MnFe3 (Pm-3m)
functional: LDA
remark: doubtful
D(E) averaged from about 0.2 eV below to about 0.2 eV above EF: 1.148 states/eV per atom
mean Fermi speed: 2.964 10⁵ m/s
spin polarization near the Fermi level: -35.58 %
largest local magnetic moment (spin contribution): 1.510 μ_B